{"formula": "ordered LaNiGe0.5Si0.5", "sg": "P4mm", "case": "neutral Ge-on-Si antisite defect (Ge_Si), 24 atoms per supercell", "xc": "r2SCAN", "density of states within about 0.4 eV of the Fermi energy [states/eV per atom]": 0.730}
{"formula": "Ni4Cu3Al7", "sg": "Amm2", "case": "Zn atom occupying a Ni lattice site (Zn_Ni) (site 3 of 4), 12.5% Zn substitution", "xc": "r2SCAN+rVV10", "density of states within about 0.4 eV of the Fermi energy [states/eV per atom]": 0.271}
{"formula": "Ta2TiSiC4", "sg": "P3m1", "case": "Sc atom occupying a Ta lattice site (Sc_Ta) (site 1 of 2), 1 in every 8 substituted", "xc": "MS1", "density of states within about 0.4 eV of the Fermi energy [states/eV per atom]": 0.256}
{"formula": "Sc4RhPdGa2", "sg": "R-3m", "xc": "LDA", "density of states within about 0.4 eV of the Fermi energy [states/eV per atom]": 0.681}
{"formula": "Nb14MoRh", "sg": "P4/mmm", "xc": "AM05", "density of states within about 0.4 eV of the Fermi energy [states/eV per atom]": 1.061}
{"formula": "ordered Sr0.25Ca0.75Mg", "sg": "P4/mmm", "xc": "HSE06", "density of states within about 0.4 eV of the Fermi energy [states/eV per atom]": 0.720}
{"formula": "Ca2YCu2", "sg": "P4/mbm", "case": "Mn atom occupying a Cu lattice site (Mn_Cu), 1 in every 12 substituted", "xc": "PBEsol", "density of states within about 0.4 eV of the Fermi energy [states/eV per atom]": 0.828, "near-E_F spin polarization [%]": -8.76, "maximum site-projected spin moment [μ_B]": 3.383}
{"formula": "CaLa2Ag6", "sg": "P6/mmm", "xc": "r2SCAN", "density of states within about 0.4 eV of the Fermi energy [states/eV per atom]": 0.653}
{"formula": "orthorhombic LaFeO3", "sg": "Pnma", "case": "Hf atom occupying a La lattice site (Hf_La), 1 in every 8 substituted", "xc": "HSE06", "density of states within about 0.4 eV of the Fermi energy [states/eV per atom]": 0.054, "near-E_F spin polarization [%]": -100, "M_tot per cell [μ_B]": 39, "maximum site-projected spin moment [μ_B]": 4.161}
{"formula": "Ni2Sn2Sb", "sg": "P-1", "xc": "HISS", "density of states within about 0.4 eV of the Fermi energy [states/eV per atom]": 0.303}
{"formula": "Ti2Ni", "sg": "I4/mcm", "case": "neutral Ni-on-Ti antisite defect (Ni_Ti), 24 atoms per supercell", "xc": "HISS", "density of states within about 0.4 eV of the Fermi energy [states/eV per atom]": 0.741}
{"formula": "Mg2PtGaO6", "sg": "R3", "case": "neutral O vacancy (site 1 of 2), 40-atom cell", "xc": "optB88-vdW", "density of states within about 0.4 eV of the Fermi energy [states/eV per atom]": 0.394}